With r2SCAN meta-GGA, we obtain for polar orthorhombic (space group No. 29) Hf0.5Zr0.5O2 co-substituted with Gd (6.25% of cation sites) and Si (3.12% of cation sites) plus compensating O-site vacancies (1.56% of O sites) (stress-free, one quasi-random Zr15Hf14Gd2SiO63 cell) (remark: not checked against measurements) a direction-averaged optical permittivity of 4.76.
Calculations on Sr- and Mo-codoped o-HfO2 (Pca2₁), Sr at 6.25% and Mo at 6.25% of the cation sublattice (stress-free, one quasi-random Hf28Sr2Mo2O64 cell) with DFT-LDA (remark: not checked against measurements) yield a direction-averaged optical permittivity of 5.44.
Calculations on monoclinic (P21/c) Hf0.5Zr0.5O2 with Se on 1.56% of the anion sites (stress-free, one quasi-random Hf16Zr16O63Se cell) with r2SCAN+rVV10 (remark: not checked against measurements) yield a direction-averaged optical permittivity of 4.90.
Calculations on Si-doped tetragonal Hf0.25Zr0.75O2 (P42/nmc) with 3.12% of the cation sites substituted (stress-free, one quasi-random Zr24Hf7SiO64 cell) with DFT (PBEsol) (remark: not checked against measurements) yield a direction-averaged optical permittivity of 5.44.